Task: estimate the RPBE on rescaled PBEsol geometries result for a foreign Ru atom on the (110) crystal face of W (Im-3m) (non-reconstructed (5 4 -1) slab, steps ∥ [1-11], 11.6 Å terraces, 8.2 Å of step per Ru atom) (remark: the same calculation in r2SCAN+rVV10 missed its lab check).
Answer: step-edge binding energy Eb (most favourable terrace site to most favourable step site, positive for attraction to the step) 0.38 eV, step energy change Δβ per unit length (Ru moved from terrace to step) -46 meV/Å, log₁₀ of the step/terrace Boltzmann population ratio per site at 25 °C (lowest-energy site of each, dilute limit) 6.4, log₁₀ of the step/terrace Boltzmann population ratio per site at 200 °C (lowest-energy site of each, dilute limit) 4.1 and log₁₀ of the step/terrace Boltzmann population ratio per site at 400 °C (lowest-energy site of each, dilute limit) 2.9